Computed values

- RuPt12Pd3 (space group P4/mmm, No. 123): r2SCAN length of lattice vector a 3.915 Å, lattice parameter c 15.73 Å
- CaY2ZrAs4 (space group P2/m, No. 10), point defect Na_{Ca}, on 1 of 4 sublattice sites: r2SCAN length of lattice vector a 6.981 Å, b 4.052 Å, lattice parameter c 7.083 Å, mean dopant–neighbour distance over the 6 closest atoms 2.894 Å, atomic volume change ΔΩ/Ω0 -0.178 %
- InAl4P3Sb2 (space group R3m, No. 160): r2SCAN length of lattice vector a 4.130 Å, lattice parameter c 50.64 Å
- Mg3CdZn2S6 (space group R3m), P substituting for S (site 5 of 6), 1 in 18: r2SCAN length of lattice vector a 3.951 Å, lattice parameter c 58.78 Å, mean dopant–neighbour distance over the 4 closest atoms 2.441 Å, atomic volume change ΔΩ/Ω0 0.066 %
- monoclinic gallium(III) oxide, point defect As_{Ga} (4-fold site), on 1 of 12 sublattice sites: HSE06 length of lattice vector a 12.34 Å, b 3.038 Å, lattice parameter c 5.999 Å, mean dopant–neighbour distance over the 4 closest atoms 1.953 Å, atomic volume change ΔΩ/Ω0 2.554 %
- CsCl-type VRu, point defect Ti_{V}, on 1 of 16 sublattice sites: r2SCAN length of lattice vector a 2.991 Å, mean dopant–neighbour distance over the 8 closest atoms 2.597 Å, atomic volume change ΔΩ/Ω0 0.473 %
- MgFe2O4 (space group P2/m), Ru substituting for Fe, 1 in 8: PBEsol length of lattice vector a 5.112 Å, b 3.106 Å, lattice parameter c 5.232 Å, mean dopant–neighbour distance over the 4 closest atoms 1.955 Å, atomic volume change ΔΩ/Ω0 0.498 %
- NbMo3S4Se4 (space group Pmm2, No. 25), point defect I_{S} (next to 3 Mo), on 1 of 16 sublattice sites: r2SCAN+D3(BJ) length of lattice vector a 3.287 Å, b 12.64 Å, lattice parameter c 5.693 Å, mean dopant–neighbour distance over the 3 closest atoms 2.739 Å, atomic volume change ΔΩ/Ω0 1.188 %
- Mg3V2O8 (magnesium orthovanadate) (space group Cmce, No. 64), point defect Na_{V}, on 1 of 4 sublattice sites: PBEsol length of lattice vector a 6.190 Å, b 11.60 Å, lattice parameter c 8.531 Å, mean dopant–neighbour distance over the 4 closest atoms 2.180 Å, atomic volume change ΔΩ/Ω0 6.875 %
- Pd4NiCuSn2 (space group Pmmm, No. 47), point defect Zn_{Ni}, on 1 of 4 sublattice sites: r2SCAN length of lattice vector a 3.965 Å, b 4.005 Å, lattice parameter c 7.699 Å, mean dopant–neighbour distance over the 12 closest atoms 2.759 Å, atomic volume change ΔΩ/Ω0 1.156 %
- Cd2HgZnS4 (space group P1, No. 1): r2SCAN length of lattice vector a 4.057 Å, b 7.060 Å, lattice parameter c 7.083 Å
- 4H-Ge (space group P63/mmc), Ni substituting for Ge (site 2 of 2), 1 in 32: r2SCAN length of lattice vector a 3.997 Å, lattice parameter c 13.04 Å, mean dopant–neighbour distance over the 4 closest atoms 2.285 Å, atomic volume change ΔΩ/Ω0 -1.110 %